harmonic transition-state theory on rev-vdW-DF2 predicts that the reaction Mo(CH2CHCH2)Cp(CO)2* → MoCp(CO)2* + CH2CHCH2* on Mo(321) (remark: this method missed its lab check on barriers; the barrier may be far too high, as the path may not begin at the reactant's lowest pose; no saddle was found on the path) has a log10 k$_f$(200 °C) in s⁻¹ of 1.9, a log10 k$_f$(300 °C) in s⁻¹ of 4.1, a log10 k$_f$(400 °C) in s⁻¹ of 5.6, a log10 of the site-normalized backward rate constant in s⁻¹ at unit coverages, 300 °C of -6.0 and a log10 of the reactive sticking coefficient at 300 °C of 0.0.
harmonic transition-state theory on r2SCAN+rVV10//rev-vdW-DF2 predicts that the dissociation of adsorbed CO$_2$ into adsorbed CO and O on the Ni/Si-terminated NiSi(111) surface (remark: the same calculation in rev-vdW-DF2 missed its lab check on barriers) has a log10 k$_f$(200 °C) in s⁻¹ of 7.5, a log10 k$_f$(300 °C) in s⁻¹ of 8.5, a log10 k$_f$(400 °C) in s⁻¹ of 9.3, a log10 of the site-normalized backward rate constant in s⁻¹ at unit coverages, 300 °C of 2.1 and a log10 of the reactive sticking coefficient at 300 °C of 0.0.